Formula & Symmetry & Functional & Result \\
\hline
orthorhombic In$_2$Pt$_3$Si & Cmcm & r2SCAN meta-GGA & density of states at the Fermi energy including spin-orbit interaction 0.31 per eV per atom \\
TaCr & P63/mmc & r2SCAN meta-GGA & density of states at the Fermi energy including spin-orbit interaction 0.62 per eV per atom; cohesive energy with SOC 5.41 eV/atom \\
trigonal Sn$_2$BiBa$_3$O$_9$ & P-3m1 & r2SCAN meta-GGA & density of states at the Fermi energy including spin-orbit interaction 0.08 per eV per atom \\
Bi2Cr3O8 & P63mc & r2SCAN+U & density of states at the Fermi energy including spin-orbit interaction 0.21 per eV per atom \\